Ta$_{2}$CSb$_{2}$ in No. 166, two-dimensional structure, thickness 1 layer by HSE06+D3(BJ) => calculated band gap 0.00 eV
CuAuYSi$_{2}$, (100) thin film, t ≈ 10 Å, outermost Au atoms replaced with Cd by optB88-vdW => calculated band gap 0.00 eV
Al2BiSbO8 in Cmmm, #65 by LDA => calculated band gap 0.24 eV
RbH2OF in Pnma by r2SCAN => calculated band gap 6.18 eV
CaPtH4, film, in (001) orientation,, about 10 Å thick (on the ordered crystal's own axes), with Cl for the outermost H by HSE06 => calculated band gap 0.00 eV
ZrBaP$_{2}$ in No. 12 by HSE06 => calculated band gap 0.00 eV
Ba2SnTe3 in C2/c by r2SCAN => calculated band gap 2.04 eV
ZrWGe in Pnma, (100) surface, 14.0 Å film by HSE06 => calculated band gap 0.00 eV
Ag$_{3}$Pd$_{2}$Ni$_{3}$ in No. 5 by PBEsol+DMFT => calculated band gap 0.00 eV
Na2Li4W3O12 in P-1 by PBE0 => calculated band gap 7.44 eV
Rh$_{2}$Ru in No. 139 by r2SCAN+SOC => calculated band gap 0.00 eV
InPdTi (10$\bar{1}$0) surface in No. 189, film 17.6 angstroms in thickness by PBEsol => calculated band gap 0.00 eV
CuYSb$_{2}$ in No. 129 by HSE06 => calculated band gap 0.00 eV
YCuIn in P-62m, (10-10) surface, 19.3 Å film by r2SCAN => calculated band gap 0.00 eV
WRaF$_{6}$ (11$\bar{2}$0) surface in No. 166, film 7.6 angstroms in thickness by r2SCAN (remark: doubtful: the gap is so narrow that the bands may be crossed or inverted) => calculated band gap 0.14 eV
Ta$_{2}$Ti$_{4}$C$_{5}$ in No. 12 by HSE06 => calculated band gap 0.00 eV